Calculated properties

According to r2SCAN, an O atom (bonded to 2 In and 2 Ga; 3.02 Å from the defect) at an O vacancy (charge +2; the missing O was bonded to 1 In and 2 Ga; nearest metals Ga at 1.8 Å, In at 2.1 Å, Ga at 2.6 Å, Ga at 3.2 Å and In at 3.3 Å) in a-In-Ga-O (cation ratio In:Ga = 1:2) (remark: not checked against measurements; a learned potential made the glass; includes a lasting rearrangement of the glass; without the cell's charged background, about 0.2 eV higher per unit of positive charge; with the core hole its sign may differ) has an initial-state O 1s core-level binding energy shift relative to the O average in the defect-free film of 0.16 eV and an initial-state oxygen 1s core-electron binding energy minus that of the same atom without the defect of 0.34 eV. At the RPBE level, a 5-atom Re cluster on Ti(0001) (lowest form found, unreacted with the surface) (remark: the same calculation in r2SCAN+rVV10 missed its lab check; the slab's magnetism may be an artefact) shows an E_b/n relative to isolated adatoms (positive = attractive) of 0.36 eV, an energy to remove one atom from the cluster as an isolated adatom of 0.59 eV, an energy per atom relative to the bulk metal of 0.79 eV, a binding energy per atom relative to free atoms (positive = bound) of 6.26 eV and an E_frag (3 + 2 atoms, fragments adsorbed) of 1.06 eV.